Relaxed structures from a DFT study of C on As's site at the As core of the 90° Shockley partial in AlAs (F-43m)

They can include metastable forms and reference structures, such as a clean host or a free molecule. Learned potentials proposed many of the starting structures, and made any amorphous part.

The defect in the dipole's cell (Al288As287C, charge -2, net moment 1 μB), relaxed in r2SCAN:
576
Lattice="19.6482 -19.728 0.0167 22.0094 19.728 -0.0284 0 0 16.0645" pbc="T T T"
Al 22.731 -16.018 0.012
As 22.634 -13.557 0.008
Al 18.007 -12.732 0.009
As 10.99 -10.269 0.018
As 17.983 -10.266 0.008
As 24.902 -10.242 0.004
Al 20.31 -9.444 0.008
As 20.354 -6.982 0.011
As 27.239 -6.985 0
Al 22.68 -6.153 0.007
Al 29.557 -6.183 0.007
Al 8.61 -6.125 0.017
Al 15.722 -6.144 0.004
As 8.517 -3.667 0.018
As 15.859 -3.687 0.003
As 22.848 -3.692 -0.003
Al 3.808 -2.863 0.007
Al 18.226 -2.868 0.012
As 18.587 -0.425 0.007
Al 1.096 0.417 0.009
Al 7.93 0.41 0.04
Al 20.913 0.419 0.003
As 35.472 2.825 -0.006
As 21.199 2.874 0.007
Al 23.535 3.703 0.009
Al 16.686 3.761 0.007
As 30.653 6.106 0.023
As 16.751 6.202 0.01
As 23.638 6.167 0.007
Al 19.048 7.004 0.006
Al 25.972 6.975 0.013
Al 32.987 6.965 -0.003
As 26.001 9.444 0.003
As 19.063 9.455 0.005
Al 14.448 10.217 0.014
Al 21.364 10.282 -0.003
Al 28.328 10.273 0.01
As 14.424 12.652 0.043
As 21.319 12.743 -0.013
As 28.299 12.742 -0.008
Al 16.704 13.485 -0.021
Al 23.626 13.565 -0.014
As 3.435 -0.414 0.069
Al 30.638 3.615 0.069
Al 31.902 -3.068 0.161
Al 13.973 0.624 0.259
As 32.482 -0.649 0.634
Al 11.648 0.616 1.365
As 34.76 -0.629 1.724
As 12.263 -3.573 1.862
As 10.965 2.942 1.923
As 16.972 -16.845 2.006
Al 19.285 -16.015 2.014
As 19.174 -13.556 2.015
As 26.064 -13.519 1.994
Al 14.477 -12.761 2.016
Al 21.487 -12.731 2.015
As 14.48 -10.276 2.013
As 21.457 -10.272 2.015
As 28.333 -10.266 2.002
Al 30.644 -9.496 2.011
Al 9.829 -9.404 2.032
Al 16.818 -9.444 2.018
Al 23.766 -9.438 2.015
As 30.627 -7.068 2.021
As 16.865 -6.973 2.024
As 23.803 -6.983 2.016
As 9.843 -6.908 2.022
Al 19.209 -6.156 2.02
Al 26.119 -6.171 2.01
Al 12.194 -6.058 1.955
As 5.026 -3.671 2.024
As 19.361 -3.694 2.023
As 26.231 -3.713 2.015
Al 35.136 -3.059 1.985
Al 21.716 -2.863 2.008
Al 28.551 -2.927 1.993
Al 14.711 -2.811 1.994
As 28.878 -0.466 1.982
As 22.045 -0.412 2.004
Al 17.548 0.41 2.042
Al 24.412 0.409 1.969
Al 39.311 0.427 1.96
As 4.225 2.873 1.999
As 17.768 2.872 2.015
As 24.707 2.866 2.004
Al 27.085 3.642 2.016
Al 34.188 3.581 2.004
Al 20.074 3.702 2.019
Al 6.488 3.763 1.964
Al 13.229 3.814 1.972
As 27.15 6.124 2.011
As 34.152 6.083 1.996
As 20.178 6.164 2.015
As 13.284 6.252 2
Al 29.492 6.944 2.044
Al 8.712 7.025 1.961
Al 15.598 6.994 2.016
Al 22.49 6.993 2.016
As 15.603 9.435 2.026
As 29.517 9.438 2.017
As 22.52 9.458 2.008
Al 17.898 10.257 2.01
Al 24.84 10.281 2.01
As 17.857 12.711 2.003
As 24.808 12.75 1.998
Al 20.145 13.548 1.994
Al 27.129 13.591 2.002
As 20.017 16.007 1.968
Al 22.307 16.847 1.973
As 21.984 19.304 1.979
Al 32.933 -6.334 2.094
Al 7.353 -2.789 2.059
As 15.269 -0.413 2.071
Al 4.641 0.426 2.054
As 31.772 2.787 2.114
As 32.898 -3.917 2.19
As 7.022 -0.34 2.18
Al 31.161 0.39 2.383
As 11.791 -0.382 3.68
Al 11.203 -2.756 3.93
As 38.11 -0.424 3.908
Al 35.714 0.397 3.869
As 20.441 -16.85 4.021
Al 22.742 -16.019 4.027
As 15.675 -13.571 4.019
As 22.631 -13.563 4.023
Al 18.002 -12.74 4.022
Al 24.93 -12.73 4.018
As 10.993 -10.279 4.032
As 17.983 -10.276 4.022
As 24.891 -10.28 4.022
Al 20.308 -9.451 4.023
Al 27.196 -9.47 4.016
Al 13.317 -9.402 4.013
As 20.355 -6.99 4.024
As 27.196 -7.033 4.027
As 13.342 -6.909 3.994
Al 29.504 -6.274 4.035
Al 22.678 -6.156 4.025
Al 15.705 -6.119 4.03
Al 8.683 -6.009 4.033
As 29.505 -3.855 4.049
As 36.266 -3.772 4.031
As 15.818 -3.652 4.041
As 22.818 -3.7 4.024
As 8.712 -3.491 4.038
Al 3.782 -2.874 4.021
Al 18.212 -2.854 4.031
Al 25.147 -2.873 4.033
As 3.439 -0.42 4.015
As 25.455 -0.423 4.009
Al 27.806 0.348 4.042
Al 1.117 0.421 3.994
Al 14.087 0.404 4.043
Al 20.93 0.413 4.038
As 35.441 2.847 3.994
As 14.316 2.88 3.969
As 21.217 2.87 4.021
As 7.562 3.018 3.998
Al 16.62 3.691 4.012
Al 23.554 3.695 4.018
Al 37.78 3.691 3.98
Al 9.863 3.795 3.953
As 9.854 6.239 3.964
As 16.716 6.15 4.023
As 23.654 6.164 4.016
Al 12.15 7.032 4.011
Al 19.021 6.974 4.019
Al 25.99 6.977 4.02
Al 32.989 6.952 4.013
As 19.046 9.432 4.016
As 12.141 9.466 4.02
As 26.026 9.458 4.012
Al 14.458 10.212 4.045
Al 21.349 10.268 4.014
Al 28.355 10.31 4.018
As 21.307 12.729 4.003
As 28.36 12.802 4.004
Al 16.709 13.502 4.022
Al 23.614 13.556 4.001
As 23.484 16.015 3.987
Al 18.861 16.848 3.973
As 18.583 -0.41 4.087
As 28.227 2.811 4.051
Al 30.626 3.594 4.134
As 30.653 6.091 4.073
As 14.44 12.642 4.081
Al 31.763 -3.036 4.184
Al 8.044 0.619 4.274
As 31.477 -0.646 4.547
Al 10.365 0.611 5.386
As 34.869 -0.479 5.948
Al 39.289 0.415 5.931
As 10.976 2.946 5.941
As 16.952 -16.855 6.019
Al 19.272 -16.026 6.027
As 19.166 -13.564 6.032
As 26.063 -13.518 6.041
Al 14.506 -12.73 6.028
Al 21.481 -12.739 6.033
As 14.492 -10.255 6.018
As 21.449 -10.28 6.033
As 28.337 -10.264 6.025
Al 30.644 -9.476 6.05
Al 9.828 -9.409 6.039
Al 16.828 -9.439 6.029
Al 23.758 -9.446 6.029
As 16.874 -6.976 6.025
As 23.789 -6.994 6.037
As 9.841 -6.913 6.037
Al 19.214 -6.159 6.032
Al 26.105 -6.189 6.046
Al 12.19 -6.06 6.022
As 5.003 -3.702 6.019
As 19.365 -3.702 6.033
As 12.252 -3.571 6.024
Al 21.716 -2.871 6.044
Al 35.112 -2.945 6.034
Al 7.318 -2.807 6.028
As 28.957 -0.547 5.98
As 22.042 -0.422 6.039
Al 24.371 0.414 6.029
As 4.217 2.878 6.024
As 17.744 2.866 6.024
As 24.689 2.871 6.035
Al 13.261 3.746 5.989
Al 20.064 3.689 6.022
Al 27.056 3.663 6.048
Al 34.255 3.672 6.042
Al 6.489 3.763 6.032
As 27.138 6.141 6.038
As 34.193 6.146 6.021
As 13.279 6.201 6.014
As 20.172 6.154 6.024
Al 8.715 7.022 5.985
Al 15.588 6.977 6.034
Al 22.488 6.982 6.021
As 22.517 9.447 6.018
As 29.512 9.451 6.031
Al 17.899 10.242 6.027
Al 24.836 10.269 6.016
As 17.866 12.693 6.022
As 24.798 12.734 6.006
Al 20.147 13.553 6.01
Al 27.118 13.568 6.006
As 20.019 16.017 5.993
Al 22.31 16.855 5.995
As 21.999 19.316 5.97
As 30.633 -7.045 6.057
Al 32.935 -6.286 6.101
As 26.199 -3.744 6.053
Al 28.5 -2.93 6.093
Al 14.67 -2.79 6.064
As 6.748 -0.407 6.104
Al 4.474 0.416 6.061
Al 17.378 0.418 6.078
Al 29.478 6.963 6.059
As 15.601 9.421 6.053
As 32.894 -3.854 6.168
As 14.989 -0.342 6.189
As 31.933 2.796 6.155
Al 32.604 0.4 6.393
As 10.221 -0.401 7.684
Al 10.838 -2.782 7.937
Al 35.979 0.395 7.906
As 20.432 -16.853 8.037
Al 22.731 -16.019 8.043
As 15.68 -13.556 8.04
As 22.634 -13.557 8.041
Al 18.007 -12.731 8.043
Al 24.924 -12.689 8.035
As 17.982 -10.267 8.042
As 24.901 -10.244 8.038
Al 13.321 -9.432 8.03
Al 20.308 -9.445 8.043
Al 27.211 -9.431 8.034
As 13.367 -6.956 8.009
As 20.349 -6.984 8.046
Al 22.674 -6.155 8.049
Al 8.61 -6.125 8.047
Al 15.719 -6.147 8.034
As 36.247 -3.795 8.036
As 8.517 -3.667 8.048
As 15.855 -3.689 8.031
Al 3.809 -2.863 8.038
Al 18.221 -2.871 8.038
As 18.579 -0.427 8.032
As 25.472 -0.422 8.036
As 38.281 -0.437 7.984
Al 27.857 0.32 7.982
Al 1.099 0.417 8.041
Al 20.902 0.418 8.025
As 35.473 2.831 8.037
As 7.628 2.886 8.013
As 21.197 2.872 8.035
As 14.401 3.023 8.02
Al 23.533 3.701 8.037
Al 37.792 3.707 8.014
Al 9.882 3.781 7.956
Al 16.688 3.758 8.036
As 9.851 6.225 7.989
As 16.752 6.2 8.041
As 23.637 6.165 8.035
Al 12.15 7.023 8.025
Al 19.05 7.001 8.035
Al 25.97 6.976 8.04
Al 32.978 6.955 8.03
As 26 9.445 8.031
As 19.065 9.453 8.035
Al 21.365 10.28 8.026
Al 28.328 10.272 8.039
As 21.32 12.741 8.018
As 28.299 12.741 8.022
Al 16.705 13.488 8.027
Al 23.627 13.565 8.016
As 23.507 16.025 8.002
Al 18.858 16.824 8.012
As 10.986 -10.276 8.051
As 27.236 -6.988 8.054
Al 29.554 -6.188 8.076
As 22.833 -3.698 8.064
Al 25.179 -2.874 8.083
As 3.437 -0.414 8.102
Al 7.929 0.41 8.071
As 28.224 2.795 8.051
Al 30.613 3.582 8.122
As 30.646 6.084 8.063
As 12.132 9.467 8.05
Al 14.446 10.229 8.061
As 14.419 12.668 8.1
As 29.565 -3.742 8.169
Al 31.884 -3.045 8.243
Al 13.975 0.622 8.287
As 32.435 -0.621 8.714
Al 11.649 0.614 9.396
As 34.739 -0.618 9.761
As 12.26 -3.575 9.893
As 16.98 -16.843 10.04
Al 19.291 -16.012 10.048
As 19.177 -13.554 10.048
As 26.069 -13.512 10.027
Al 14.472 -12.766 10.049
Al 21.49 -12.729 10.049
As 14.474 -10.281 10.045
As 21.459 -10.272 10.049
As 28.338 -10.254 10.037
Al 12.192 -6.06 9.986
Al 14.707 -2.813 10.023
As 28.828 -0.595 10.027
Al 24.324 0.422 10.024
Al 39.333 0.431 10.002
As 4.229 2.876 10.031
As 10.967 2.94 9.956
As 17.767 2.868 10.045
As 24.684 2.875 10.047
Al 34.179 3.571 10.042
Al 20.073 3.701 10.049
Al 27.059 3.666 10.049
Al 6.491 3.768 9.997
Al 13.232 3.808 10.007
As 27.138 6.143 10.049
As 34.144 6.075 10.03
As 13.29 6.245 10.042
As 20.179 6.162 10.044
Al 8.716 7.037 9.996
Al 15.601 6.993 10.049
Al 22.49 6.994 10.044
As 29.515 9.439 10.048
As 22.522 9.459 10.038
Al 17.903 10.252 10.044
Al 24.84 10.284 10.038
As 17.864 12.704 10.04
As 24.81 12.752 10.028
Al 20.151 13.544 10.029
Al 27.131 13.592 10.032
As 20.034 16.003 10.012
Al 22.32 16.847 10.011
As 22 19.305 10.018
Al 9.827 -9.405 10.063
Al 16.812 -9.448 10.05
Al 23.769 -9.436 10.052
Al 30.631 -9.435 10.076
As 16.856 -6.978 10.056
As 23.8 -6.986 10.052
As 30.592 -6.998 10.125
As 9.841 -6.909 10.053
Al 32.901 -6.287 10.137
Al 19.198 -6.16 10.053
Al 26.112 -6.165 10.072
As 5.029 -3.67 10.054
As 19.334 -3.698 10.06
As 26.297 -3.722 10.09
Al 35.079 -3.048 10.058
Al 21.679 -2.865 10.052
Al 7.356 -2.789 10.09
As 15.268 -0.417 10.1
As 21.98 -0.411 10.052
Al 4.644 0.429 10.086
Al 17.546 0.407 10.073
Al 29.486 6.946 10.072
As 15.608 9.434 10.061
As 7.024 -0.339 10.212
As 31.757 2.749 10.172
As 32.816 -3.863 10.313
Al 28.695 -3.129 10.425
Al 31.033 0.364 10.479
As 11.793 -0.384 11.711
As 38.116 -0.423 11.939
Al 27.72 0.378 11.947
Al 35.728 0.406 11.878
Al 13.314 -9.403 12.046
Al 27.229 -9.411 12.047
As 13.338 -6.911 12.027
Al 25.127 -2.902 12.049
Al 11.203 -2.756 11.963
As 3.448 -0.418 12.05
As 25.398 -0.434 12.034
Al 1.129 0.427 12.031
As 14.32 2.872 12.002
As 35.452 2.853 12.024
As 7.564 3.02 12.031
Al 16.622 3.687 12.044
Al 37.789 3.697 12.011
Al 9.864 3.797 11.985
As 9.856 6.242 11.996
Al 12.15 7.041 12.043
Al 32.985 6.952 12.045
As 19.053 9.427 12.048
As 26.023 9.471 12.045
Al 21.354 10.265 12.046
Al 28.354 10.315 12.048
As 21.314 12.726 12.036
As 28.36 12.806 12.036
Al 23.619 13.555 12.034
As 23.496 16.015 12.021
Al 18.863 16.849 12.003
As 20.45 -16.844 12.053
Al 22.751 -16.009 12.059
As 15.676 -13.567 12.051
As 22.644 -13.55 12.055
Al 18.004 -12.739 12.053
Al 24.944 -12.707 12.05
As 10.99 -10.279 12.064
As 17.981 -10.276 12.054
As 24.921 -10.25 12.053
Al 20.306 -9.452 12.055
As 20.346 -6.993 12.056
As 27.275 -6.969 12.056
Al 22.667 -6.16 12.054
Al 15.699 -6.121 12.063
Al 8.684 -6.008 12.064
Al 29.5 -5.867 12.06
C 29.514 -3.884 12.076
As 36.27 -3.777 12.056
As 15.804 -3.654 12.075
As 22.796 -3.704 12.055
As 8.713 -3.49 12.07
Al 3.791 -2.872 12.054
Al 18.193 -2.854 12.067
As 18.562 -0.41 12.13
Al 14.09 0.398 12.076
Al 20.9 0.42 12.088
As 28.21 2.82 12.074
As 21.205 2.875 12.058
Al 23.538 3.709 12.053
As 16.721 6.145 12.053
As 30.646 6.096 12.104
As 23.647 6.176 12.052
Al 19.025 6.97 12.051
Al 25.98 6.994 12.052
As 12.142 9.475 12.052
Al 14.457 10.223 12.073
As 14.431 12.651 12.105
Al 16.703 13.496 12.051
Al 31.347 -3.21 12.243
Al 30.616 3.604 12.163
Al 8.045 0.621 12.306
As 31.156 -0.708 12.784
Al 10.366 0.611 13.418
Al 28.629 -3.194 13.705
As 28.874 -0.703 13.804
As 34.818 -0.485 13.919
As 16.958 -16.852 14.049
Al 30.629 -9.418 14.049
As 30.597 -6.977 14.017
Al 26.1 -6.198 14.042
As 26.254 -3.76 14.029
Al 35.055 -2.955 14.012
Al 39.293 0.417 13.959
As 10.977 2.945 13.972
Al 13.263 3.741 14.018
As 13.284 6.194 14.037
Al 8.718 7.032 14.014
As 17.871 12.688 14.047
As 24.8 12.736 14.042
Al 20.15 13.551 14.039
Al 27.12 13.569 14.04
As 20.03 16.015 14.015
Al 22.318 16.856 14.024
As 22.002 19.317 14.001
Al 19.277 -16.023 14.059
As 19.168 -13.562 14.063
As 26.067 -13.511 14.072
Al 14.507 -12.728 14.06
Al 21.483 -12.738 14.063
As 14.491 -10.254 14.05
As 21.451 -10.279 14.063
As 28.34 -10.254 14.053
Al 9.828 -9.405 14.071
Al 16.827 -9.439 14.061
Al 23.761 -9.446 14.055
As 16.872 -6.976 14.058
As 23.786 -6.998 14.062
As 9.841 -6.91 14.07
Al 32.914 -6.284 14.127
Al 19.211 -6.159 14.064
Al 12.19 -6.06 14.056
As 32.827 -3.854 14.116
As 5.006 -3.701 14.054
As 19.352 -3.701 14.064
As 12.25 -3.571 14.058
Al 21.698 -2.868 14.067
Al 7.32 -2.806 14.062
Al 14.667 -2.791 14.103
As 6.75 -0.407 14.137
As 22.039 -0.418 14.076
Al 4.478 0.419 14.095
Al 17.372 0.419 14.122
Al 24.366 0.427 14.056
As 4.22 2.882 14.057
As 17.742 2.866 14.061
As 24.681 2.882 14.065
Al 20.06 3.693 14.061
Al 27.041 3.684 14.061
Al 34.263 3.675 14.067
Al 6.491 3.768 14.064
As 34.193 6.148 14.05
As 20.171 6.156 14.061
As 27.134 6.156 14.065
Al 15.591 6.974 14.061
Al 22.485 6.986 14.059
Al 29.475 6.976 14.088
As 15.606 9.417 14.074
As 22.517 9.45 14.055
As 29.51 9.46 14.063
Al 17.903 10.238 14.056
Al 24.836 10.272 14.054
As 14.985 -0.343 14.227
As 31.938 2.798 14.171
Al 32.576 0.394 14.431
As 10.222 -0.4 15.717
Al 35.945 0.383 15.9
As 13.369 -6.952 16.042
As 36.241 -3.796 16.006
As 29.574 -3.726 15.987
Al 25.199 -2.876 16.038
Al 10.838 -2.781 15.972
As 25.571 -0.424 16.004
As 38.257 -0.436 15.996
Al 27.969 0.357 15.958
As 28.252 2.82 16.035
As 7.628 2.886 16.044
Al 37.791 3.703 16.041
Al 9.882 3.781 15.986
As 9.851 6.224 16.017
Al 12.149 7.022 16.037
As 12.132 9.466 16.034
As 23.506 16.026 16.035
Al 18.851 16.824 16.016
As 20.432 -16.852 16.07
As 15.68 -13.558 16.071
Al 24.924 -12.689 16.066
Al 13.325 -9.427 16.063
Al 27.213 -9.431 16.061
As 14.4 3.024 16.053
